DFT results

At the r²SCAN+D3(BJ)-ATM level, the (100) face of Rh5Ge3 [Pbam, No. 55] (8.1 Å film) shows a N(E) within ~0.2 eV of EF of 0.720 states/eV per atom.
According to DFT (PBEsol), GdCu2O4 [I4_1/a, No. 88] has a N(E) within ~0.4 eV of EF of 0.398 states/eV per atom, an electron spin polarization in an energy window around EF of 21.74 % and a highest spin moment of any atom of 6.899 μB.
According to DFT (r2SCAN), a neutral vacancy on the Ag sublattice (site 3 of 4) in Ag2In [P-6m2, No. 187] (48-atom cell, Ag-rich) has a formation energy of 0.98 eV.
According to DFT (r2SCAN), the (001) face of rock salt silver(I) fluoride [Fm-3m, No. 225] (7.3 Å film) (remark: doubtful: it includes the strain energy of another functional's geometry) has a surface formation energy of 0.34 J/m².
According to DFT (PBEsol), the (010) face of V5MnRu6 [Cmmm, No. 65] (12.6 Å film) (remark: not the ground state) has a vacuum work function of 4.89 eV.
At the MS0 level, the (10-10) face of Mg3Y2Au4 [P-3m1, No. 164] (8.2 Å film) (remark: doubtful: the cells may differ in a second way, such as a distortion that only some of them made, so their differences needn't come from the stated change) shows a vacuum work function of 3.43 eV.
According to HISS, the (110) face of RhNi2Al3 [P4/mmm, No. 123] (12.3 Å film) has a N(E) within ~0.2 eV of EF of 0.295 states/eV per atom.
At the MS-PBEl level, neutral interstitial Zn in Mg2CdZn5O8 [P3m1, No. 156] (48-atom cell, from the pure elements) (remark: doubtful: it includes the strain energy of another functional's geometry) shows a formation energy of 1.93 eV.